{"compound": "tetragonal platinum(II) sulfide", "system": "+0.5% biaxial strain in the (100) plane", "method": "PBEsol", "lowest Γ-point phonon frequency excluding acoustic modes (imaginary reported as negative) [cm-1]": 106.6}
{"compound": "tetragonal strontium oxide (SrO)", "space_group": "P4/nmm", "method": "r2SCAN+rVV10", "lowest Γ-point phonon frequency excluding acoustic modes (imaginary reported as negative) [cm-1]": 129.1}
{"compound": "CuAu-ordered silver indium selenide", "system": "+3% biaxial strain in the (110) plane, other dimensions held", "method": "MACE-MPA-0+D3(BJ) (machine-learned potential)", "lowest Γ-point phonon frequency excluding acoustic modes (imaginary reported as negative) [cm-1]": 33.16}
{"compound": "ZrHf2TaSi8", "space_group": "C222", "method": "PET-OMat-S (machine-learned potential)", "lowest Γ-point phonon frequency excluding acoustic modes (imaginary reported as negative) [cm-1]": 92.53}